Simulation summary

r²SCAN gives Mg3RhAg2In3 in P-62m a shortest Rh–In distance of 2.74 angstrom, a shortest Ag–In distance of 2.85 angstrom and a shortest Mg–Rh distance of 2.94 angstrom. r²SCAN+U predicts that Pb2Bi2NiTi3O12 in P1, No. 1 has a shortest Ti–O distance of 1.74 angstrom, a shortest Ni–O distance of 1.98 angstrom, a shortest Bi–O distance of 2.15 angstrom and a shortest Pb–O distance of 2.41 angstrom. r²SCAN predicts that NaLaNb4O12 (sodium lanthanum niobium oxide) in I4/mmm, No. 139 has a shortest Nb–O distance of 1.91 angstrom, a shortest La–O distance of 2.65 angstrom and a shortest Na–O distance of 2.71 angstrom. r²SCAN predicts that SrPdCu2Si (strontium palladium copper silicide) in Imm2, No. 44 has a shortest Cu–Si distance of 2.38 angstrom, a shortest Pd–Si distance of 2.41 angstrom and a shortest Sr–Cu distance of 3.17 angstrom. r²SCAN gives KPuMo2O8 in P-3m1 a shortest Mo–O distance of 1.72 angstrom, a shortest Pu–O distance of 2.32 angstrom and a shortest K–O distance of 2.85 angstrom. r²SCAN predicts that La2Pd5Si (lanthanum palladium silicide) in I4mm, No. 107 has a shortest Pd–Si distance of 2.36 angstrom and a shortest La–Pd distance of 3.07 angstrom. r²SCAN predicts that AuGaGe in F-43m has a shortest Au–Ga distance of 2.67 angstrom and a shortest Au–Ge distance of 2.67 angstrom. r²SCAN predicts that the Mg-Ti-Zn compound Mg5TiZn6 in Cmmm, No. 65 has a shortest Ti–Zn distance of 2.72 angstrom and a shortest Mg–Zn distance of 2.75 angstrom. r²SCAN predicts that the La-Y-Pt compound LaY2Pt in Cmcm, No. 63 has a shortest Y–Pt distance of 2.89 angstrom and a shortest La–Pt distance of 3.03 angstrom. r²SCAN predicts that Li4ScNp3S8 (lithium scandium neptunium sulfide) in R-3m, No. 166 has a shortest Sc–S distance of 2.64 angstrom, a shortest Li–S distance of 2.71 angstrom and a shortest Np–S distance of 2.77 angstrom. r²SCAN predicts that the Zr-Rh-Pd compound Zr3RhPd2 in Cmmm, No. 65 has a shortest Zr–Rh distance of 2.80 angstrom and a shortest Zr–Pd distance of 2.84 angstrom. r²SCAN gives Sr2CuH6 (strontium copper hydride) in I4/mmm, No. 139 a shortest Cu–H distance of 1.57 angstrom and a shortest Sr–H distance of 2.40 angstrom.